First-principles data

GGA-PBE run on hexagonal ordered Ta0.5Nb0.5C [#187] finished: unit-cell edge length a = 3.705 Å, c = 4.429 Å, mass per unit volume = 9.394 g/cm³, mean nearest-neighbor separation = 2.139 Å, closest atom–atom distance = 2.139 Å